First-principles data

crystal; space group; system; method; remark; result
WSiC2; R3m; (11-20) surface plane, 9.3 Å thick film; DFT-r2SCAN; -; workfunction 4.56 eV
AuPd2Sc3Mg3; -; (10-10) slab, approximately 12 Å thick, indexed in the unit cell of the ordered structure; vdW-DF-cx; -; workfunction 2.84 eV
Sr3ZrFe2O9; P-3m1; neutral Fe vacancy, 45-atom cell; DFT-r2SCAN; -; "mean outward displacement of first-shell atoms from the defect site 0.207 Å; maximum host-atom displacement 0.257 Å"
Sc5Si3; P63/mcm; Sb substituting for Sc (15-fold site), 1 in 20; DFT-r2SCAN; -; "cell parameter a 7.899 Å; c 5.829 Å; average of the 15 shortest interatomic distances from the doping site 3.323 Å; lattice volume change on a per-atom basis 0.122 %"
HMnOCl; Cmc2_1; -; DFT-r2SCAN; -; "cell parameter a 3.490 Å; b-axis length 6.032 Å; c 10.29 Å"
L12 scandium trialuminide; Pm-3m; -; rVV10; -; density of states N(E) averaged over approximately EF ± 0.4 eV 0.334 states/eV per atom
Zn9Hf2Sc; -; (100) slab, approximately 8 Å thick, indexed in the unit cell of the ordered structure; vdW-DF3-opt1; -; calculated band gap 0.00 eV
Ag2Pt; P-3m1; (10-11) surface plane, 11.4 Å thick film; MGGAC; -; calculated band gap 0.00 eV
Ti6CBi2; I4/mmm; (101) surface plane, 19.4 Å thick film; DFT-r2SCAN; doubtful: it includes the strain energy of another functional's geometry; surface formation energy 1.17 J m⁻²
La2Ni; C2/m; -; DFT-r2SCAN; doubtful: it relaxed to a cell whose proportions differ from the given one's by over 8%; ΔHf -0.19 eV per atom
Ag3Te2; P-42_1m; (001) surface plane, 5.1 Å thick film; DFT-r2SCAN; -; surface formation energy 0.26 J m⁻²
Ga3InAl2PAs5; R3; -; r2SCANh; -; median energy of optical excitations 4.895 eV